DFT results

SevenNet-l3i5 (machine-learned potential) run on Ca3CuSn2 (P4/mmm) finished: B0 = 38 GPa
DFT-PBEsol run on Ag2Tl (Cm) finished: B0 = 66 GPa
DFT-PBEsol run on AgHg2InSe4 (I-42m) finished: B0 = 53 GPa
PET-OMat-S (machine-learned potential) run on hexagonal ScPdGa (#187) finished: B0 = 95 GPa
optB88-vdW run on cubic IrGa2 (#225) finished: B0 = 122 GPa
PET-OMat-S (machine-learned potential) run on tetragonal ordered Cs0.5Na0.5MgP (#99) finished: B0 = 21 GPa
DFT-PBEsol run on monoclinic ordered Cd0.2Hg0.8Se0.4S0.2Te0.4 (#8) finished: B0 = 48 GPa
DFT-PBEsol run on tetragonal SrZn2GaGe (#107) finished: B0 = 63 GPa
DFT-PBEsol run on tetragonal LaHf2Ga2 (#139) finished: B0 = 88 GPa
DFT-PBEsol run on BaCa2S3 (Immm) finished: B0 = 54 GPa
hybrid DFT (HSE06) run on cubic Ni6Zn2C (#225) finished: B0 = 193 GPa
DFT-PBEsol run on ScPd2In2 (P-3m1) finished: B0 = 110 GPa
DFT-PBEsol run on rhombohedral Mg2CdSnS4 (#160) finished: B0 = 75 GPa
PET-OMAD-S (machine-learned potential) run on Pt3Ag2Cu (P-3m1) finished: B0 = 187 GPa
DFT-PBEsol run on W8AlGa3 (Immm) finished: B0 = 235 GPa
DFT-PBEsol run on cubic Mo6GaGe (#200) finished: B0 = 254 GPa